Reacted WOCl4 (split into ClOW (on W) and 3 × Cl (on W)) on bare W(110) slab (areal coverage of 0.88 per square nanometer) was studied in r2SCAN on r2SCAN+rVV10 geometries (remark: other products may be lower), where its work function of the adsorbate-covered surface equals 4.43 eV. Within r2SCAN on r2SCAN+rVV10 geometries, reacted SiH2 (split into SiH (on Rh) and H (on Rh)) on bare Rh(111) slab (areal coverage of 1.01 per square nanometer) (remark: other products may be lower) is found to have a work function of the adsorbate-covered surface of 5.03 eV. Within r2SCAN on r2SCAN+rVV10 geometries, the adsorbed product of the step N-TiCl3* + H → N-TiCl2* + HCl (earlier: TiCl4 binds at N-H and loses Cl as HCl) on (111) face of TiN with NH filling all positions of the missing next nitrogen layer (areal coverage of 1.08 per square nanometer) (remark: an idealized termination; the product may have lower forms) is found to have a work function of the adsorbate-covered surface of 4.65 eV. Intact adsorbed Si2Cl6 on bare Ir(111) slab (areal coverage of 0.98 per square nanometer) was studied in r2SCAN on r2SCAN+rVV10 geometries (remark: at best metastable, as a reacted form is lower), where its work function of the adsorbate-covered surface equals 5.10 eV. Within r2SCAN on r2SCAN+rVV10 geometries, the adsorbed product of the step CoCp(CO)2 → Co(C5H5)(CO)* + CO* on bare Ti(0001) slab (areal coverage of 0.84 per square nanometer) (remark: the product may have lower forms) is found to have a work function of the adsorbate-covered surface of 3.96 eV. Within r2SCAN on r2SCAN+rVV10 geometries, the adsorbed product of the step WF6 → WF5* + F* on bare Pd(111) slab (areal coverage of 0.95 per square nanometer) (remark: the product may have lower forms) is found to have a work function of the adsorbate-covered surface of 6.52 eV. Adsorbed atomic Cl on bare Co(0001) slab (areal coverage of 1.19 per square nanometer) was studied in r2SCAN on r2SCAN+rVV10 geometries, where its work function of the adsorbate-covered surface equals 5.00 eV. Within r2SCAN on r2SCAN+rVV10 geometries, intact adsorbed O2 on bare Cu(100) slab (areal coverage of 0.99 per square nanometer) is found to have a work function of the adsorbate-covered surface of 5.01 eV.